CuAgGe2N2O2 (Pm) by DFT-r2SCAN => heat of formation -0.6 eV atom⁻¹
Mo3Cu (P2/m) by AM05 (remark: doubtful: it includes the strain energy of another functional's geometry) => heat of formation 0.2 eV atom⁻¹
Mg3Hg2ZnTe6 (P3m1) by DFT-PBEsol => heat of formation -0.5 eV atom⁻¹
Bi3SbIn4O12 (Pm) by DFT-r2SCAN => heat of formation -1.5 eV atom⁻¹
Ga7As5Sb2 (I-4m2) by DFT-PBEsol => heat of formation -0.2 eV atom⁻¹
Sr4SnS5 (I4/mmm) by DFT-PBEsol => heat of formation -1.9 eV atom⁻¹
NbAl5 (P6322) by PET-MAD-S 1.6 (machine-learned potential) => heat of formation -0.2 eV atom⁻¹
InSnI2Br (Cm) by DFT-r2SCAN => heat of formation -0.7 eV atom⁻¹
Li2TlGaTe4 (I-4) by PET-OMat-S (machine-learned potential) => heat of formation -0.5 eV atom⁻¹
Ti8CuAgZn2 (I4/mmm) by TM (remark: doubtful: it includes the strain energy of another functional's geometry) => heat of formation -0.1 eV atom⁻¹
Na2CdZn3AlGaS8 (P1) by TM (remark: doubtful: it includes the strain energy of another functional's geometry) => heat of formation -0.9 eV atom⁻¹
In4Al3P6As (R3m) by r²SCAN+D3(BJ)-ATM => heat of formation -0.5 eV atom⁻¹
TeOF2 (Pca2_1) by r²SCAN+D3(BJ) => heat of formation -1.8 eV atom⁻¹
Li5VO5 (C2/m) by DFT-HSE06 => heat of formation -2.2 eV atom⁻¹
SrPtBi2 (Cmmm) by DFT-HSE06 => heat of formation -0.7 eV atom⁻¹
CuSiP2 (P-4m2) by DFT-HSE06 (remark: doubtful: it includes the strain energy of another functional's geometry) => heat of formation -0.1 eV atom⁻¹